Calculated properties

Calculations on the initial uptake of SiH4 with no inhibitor on bare Si(100), with buckled dimers (p(2×2)) versus methylated amorphous SiO2 (a model of SiOCH), with 2.8 Si-CH3 and 1.4 OH per nm² (precursor at 10 Pa) with transition-state theory on rev-vdW-DF2//r2SCAN+rVV10 (no better than guessing on published processes) (remark: this method missed its lab check on sticking probabilities; first steps on ideal surfaces, not a film's selectivity; one patch of a glass that a learned potential made; the slab may have a lower form; this approach missed its lab check on selectivity) yield a log10 of the uptake-rate selectivity for bare Si over SiOCH at 400 °C of 9.9 and a log10 of the uptake-rate selectivity for bare Si over SiOCH at 500 °C of 8.3.